Simulation summary

Formula	Space group	Theory	Shear modulus [GPa]	E [GPa]	experimental value
Bi2 Ga2 Sn1	#139	r²SCAN+rVV10	12	33	-
TlAsO4	Cmcm	r²SCAN+rVV10	30	76	-
CsRh40Te8	P4/mmm	r²SCAN+rVV10	37	87	-
Sr2Cu3TaO6	P63/mcm	r²SCAN	30	82	-
Fe1 Mo1 Sn1	#216	r²SCAN	64	172	-
Ni6RuAl5Si3	R3m	r²SCAN	51	140	-
N7 O1 Y8	#225	r²SCAN	126	304	-
Ga1 Ge1 Ir2 Li1 Mg3	#164	r²SCAN+rVV10	40	106	-
Mg2 Mn1 N4 Ti1	#10	GGA-PBEsol	160	381	-
Al2 Si1 Zr3	#70	r²SCAN	72	180	-
MgHgSi2P4	I-4	r²SCAN	41	106	-
Ag1 Na1 Ni2 O8 V2	#2	r²SCAN+U+rVV10	29	79	-
Cd1 Pd5	#65	r²SCAN	49	134	-
LuBiO4	P2/c	r²SCAN	33	93	-
La1 P2 Pt6 Sr1	#115	r²SCAN	57	152	-
Ca1 Ga2 Rh2	#70	r²SCAN	32	87	-
ordered PtGe0.5Si0.5	#26	r²SCAN	66	176	-
B2 Ca1 Mn1 O6	#15	r²SCAN	139	341	-
Dy9 F11 H4 O15 Pr6	#38	r²SCAN	55	146	-
Ge15 Mg21 Sr10	#87	DFT-LDA	34	82	-
Ge2 Sc1 Tc4	#58	GGA-PBEsol	46	129	-
LiBiMg7Sn3O16	P1	r²SCAN	69	175	-
In2 Lu1 Na1 Sc2 Se6	#63	r²SCAN+rVV10	27	67	-
PbI2	Pnnm	r²SCAN+rVV10	6	18	PbI2 (CdI2 type, P-3m1): shear modulus 6.59 GPa (298 K, Hill average from single-crystal constants, Brillouin scattering)
Cd1 Ir2 Se4	#227	r²SCAN	37	99	-
Ga1 O2 V1	#166	r²SCAN	77	191	-
Al2 Ni1 Rh1	#123	r²SCAN+rVV10	92	240	-
Ag3 La1 S6 Sb2	#146	r²SCAN+rVV10	9	25	-
Al3 Co4 Ga2 Pd1	#123	r²SCAN	92	236	-
Mg1 Ni1 O7 Sb2	#2	r²SCAN+U	84	212	-
Bi4 Ca1 Gd4 O13	#12	r²SCAN	17	45	-
Cu6 Ge1 Pt3	#65	r²SCAN+rVV10	62	169	-